At the DFT-PBEsol level, alpha-GeTe [R3m, No. 160] (-1.2% uniaxial strain along [0001]) shows a mean ε_trans of 0.268 %.
According to DFT (LDA), HfZr2SnSe8 [I-4, No. 82] (remark: doubtful: it includes the strain energy of another functional's geometry) has a formation energy per atom of -0.97 eV per atom.
According to HSE06@PBE, Sr2HfZrO6 [P4/mbm, No. 127] has a computed energy band gap of 5.63 eV.
At the DFT-r2SCAN level, Co4HfZrSi4 [P4/mmm, No. 123] shows a mean atomic volume of 13.2 Å3/atom.